Simulation summary

PBEsol run on (001)-oriented AgZr2 surface (space group I4/mmm), t_film = 17.9 Å finished: surface energy σ = 2.44 J m⁻²
vdW-DF-cx run on Se4SnV (space group P2/m) finished: magnetization M = 0.12 μB/atom
PBE+D3(BJ) run on WMoSeS3 (space group P3m1) finished: compression modulus = 63 GPa
PBE run on RuTeSe (space group Pmn21) finished: theoretical band gap = 0.51 eV